Computed values

Compound & System & Method & Remark & F 1s XPS chemical shift referenced to the F atom bonded to B in the free BF$_{3}$ molecule [eV] \\
\hline
bare, unpassivated (001) surface of the monoclinic polymorph of HfO$_{2}$ & F atom (in BF2; bonded to B, and to Hf of the surface) of reacted BF3 (split into BF2 (on Hf and O) and F (on Hf)), coverage 0.95 per nm² & PBEsol ΔSCF on r2SCAN+rVV10 geometries & not checked against measurements; the surface is metastable, as it has a lower form; other products may be lower & -2.79 \\